Calculated properties

LiIn2P2 (R-3m, rhombohedral) by r2SCAN+rVV10 → average volume per atom 22.7 Å³ per atom
PtCu (P-6m2, hexagonal) by PBEsol → room-temperature resistivity 4.3 uOhm cm
NaPF6 (R-3, rhombohedral) by r2SCAN, of the electrons alone, at long wavelengths → refractive index 1.364, birefringence δ 0.007
KNb(BO3)2 (R-3, rhombohedral) by r2SCAN+rVV10 → static relative permittivity 11.4
K2UTiO6 (Fm-3m) by r²SCAN (remark: without LO-TO splitting) → highest phonon wavenumber at q = 0 (without LO–TO splitting) 822 cm-1
BiRhO3 (R3m, rhombohedral) by r²SCAN → formation energy from the elements -0.95 eV per atom
In2O2(CO3) (Cmcm) by HSE06 → average volume per atom 11.1 Å³ per atom
CuAlO2 (Fd-3m, cubic) by r²SCAN → net magnetic moment μ 0.00 μB per atom